Simulation summary

Q: What does r2SCAN + SOC give for tetragonal ordered SrTe0.8S0.2 (I4/mmm)?
A: The intrinsic Seebeck coefficient along the a axis at 900 K is -260 μV/K and the Seebeck tensor component Scc at 900 K without doping is -873 μV/K.